GaLa3Sb (P21/m, #11) by r²SCAN+rVV10 => field gradient Vzz (Ga) -4.14 ×10²¹ V/m², field gradient's asymmetry (Ga) 0.86, quadrupole coupling size (Ga) 17.1 MHz, highest NQR line (Ga) 9.57 MHz, field gradient Vzz (Sb) -2.94 ×10²¹ V/m², field gradient's asymmetry (Sb) 0.93
Al2PdTa (P4/mmm, #123) by r²SCAN => mean interband ε2 from 800 to 2500 nm 30